We ran HISS on an intact Ge-O bond near the GeO2/Ge interface on the (001) face (1.4 Å into the amorphous GeO2 from interface 1, total charge 0, reaction: Ge-O + HF → Ge-F + H-O) (remark: one path at one site in one model; may include a change elsewhere in the stack; r2SCAN's zero-point terms may not suit the hybrids; not checked against measurements) and found that its energy of the transition state relative to the neutral site alone and HF in the gas is 0.49 eV.

When an ordinary Si-Si bond close to the interface of SiO2 with Si0.75Ge0.25(001) coherently strained to Si (1.5 Å into the Si0.75Ge0.25 from interface 1, total charge 0, reaction: Si-Si + HF → Si-F + H-Si) is calculated with HSE06 hybrid DFT (remark: one path at one site in one model; more than one step, with one saddle converged; not checked against measurements), the energy of the transition state relative to the neutral site alone and HF in the gas is 1.76 eV.